Calculated properties

| Formula | Space group | Theory | Remark | Result |
|---|---|---|---|---|
| SrTi(AsO4)2 | C2/m | r2SCAN meta-GGA | has imaginary modes | most imaginary phonon frequency -62 cm-1; highest phonon frequency 972 cm-1; highest longitudinal phonon frequency at gamma 959 cm-1 |
| Nd2Mn3Sb4S12 | P-1 | r2SCAN meta-GGA | has imaginary modes | most imaginary phonon frequency -26 cm-1; highest phonon frequency 340 cm-1; highest longitudinal phonon frequency at gamma 339 cm-1 |
| InZrF5 | C2/c | r2SCAN meta-GGA | has imaginary modes | most imaginary phonon frequency -52 cm-1; highest phonon frequency 622 cm-1; highest longitudinal phonon frequency at gamma 622 cm-1 |
| FeOTe | Pmma | r²SCAN+rVV10 | has imaginary modes | most imaginary phonon frequency -132 cm-1; highest phonon frequency 550 cm-1 |
| CaAl2GeO6 | C2/c | r2SCAN meta-GGA | has imaginary modes | most imaginary phonon frequency -24 cm-1; highest phonon frequency 927 cm-1; highest longitudinal phonon frequency at gamma 927 cm-1 |
| InAsSe3 | Cmc2_1 | r²SCAN+rVV10 | has imaginary modes | most imaginary phonon frequency -11 cm-1; highest phonon frequency 253 cm-1; highest longitudinal phonon frequency at gamma 253 cm-1 |
| Sr2NiWO6 | C2/m | r²SCAN+U | has imaginary modes | most imaginary phonon frequency -34 cm-1; highest phonon frequency 853 cm-1 |
| SnTa(PO4)3 | R3c | r2SCAN meta-GGA | has imaginary modes | most imaginary phonon frequency -48 cm-1; highest phonon frequency 1291 cm-1 |
| AgFe(SO4)2 | C2/m | r²SCAN+U | has imaginary modes | most imaginary phonon frequency -14 cm-1; highest phonon frequency 1265 cm-1 |
| Sr3CrSn2O9 | C2/m | r²SCAN+U | has imaginary modes | most imaginary phonon frequency -133 cm-1; highest phonon frequency 840 cm-1; highest longitudinal phonon frequency at gamma 839 cm-1 |
| Y4Rh9Si5 | R-3m | r2SCAN meta-GGA | has imaginary modes | most imaginary phonon frequency -53 cm-1; highest phonon frequency 459 cm-1 |
| SrMoO3 | P-1 | r²SCAN+U | has imaginary modes | most imaginary phonon frequency -37 cm-1; highest phonon frequency 770 cm-1 |
| RbCa(NH2)3 | C2/c | r2SCAN meta-GGA | has imaginary modes | most imaginary phonon frequency -35 cm-1; highest phonon frequency 3494 cm-1 |
| As2Se3 | Pnma | r²SCAN+rVV10 | has imaginary modes | most imaginary phonon frequency -32 cm-1; highest phonon frequency 281 cm-1; highest longitudinal phonon frequency at gamma 281 cm-1 |
| Na3Sc2(BO3)3 | R-3c | r2SCAN meta-GGA | has imaginary modes | most imaginary phonon frequency -45 cm-1; highest phonon frequency 1428 cm-1; highest longitudinal phonon frequency at gamma 1422 cm-1 |
| SrV2TeO8 | C2/m | r2SCAN meta-GGA | has imaginary modes | most imaginary phonon frequency -201 cm-1; highest phonon frequency 981 cm-1; highest longitudinal phonon frequency at gamma 981 cm-1 |
| CaCu3Rh4O12 | Im-3 | r2SCAN meta-GGA | has imaginary modes | most imaginary phonon frequency -87 cm-1 |
| TlPbSbBr6 | P-31c | r²SCAN+rVV10 | has imaginary modes | most imaginary phonon frequency -20 cm-1; highest phonon frequency 184 cm-1 |
| Rb2ZrS3 | Cmcm | r²SCAN+rVV10 | has imaginary modes | most imaginary phonon frequency -29 cm-1; highest phonon frequency 443 cm-1; highest longitudinal phonon frequency at gamma 443 cm-1 |
| CaIn2F8 | C2/m | r2SCAN meta-GGA | has imaginary modes | most imaginary phonon frequency -83 cm-1; highest phonon frequency 529 cm-1; highest longitudinal phonon frequency at gamma 513 cm-1 |
| K3ErV2O8 | P-3m1 | r2SCAN meta-GGA | has imaginary modes | most imaginary phonon frequency -49 cm-1; highest phonon frequency 1012 cm-1; highest longitudinal phonon frequency at gamma 1011 cm-1 |
| HfV2O6 | Cm | r²SCAN+U | has imaginary modes | most imaginary phonon frequency -59 cm-1; highest phonon frequency 901 cm-1; highest longitudinal phonon frequency at gamma 886 cm-1 |
| SrAuSn2 | Cmcm | r2SCAN meta-GGA | has imaginary modes | most imaginary phonon frequency -29 cm-1; highest phonon frequency 191 cm-1 |
| BaAlCr2O8 | P1 | r²SCAN+U | has imaginary modes | most imaginary phonon frequency -36 cm-1 |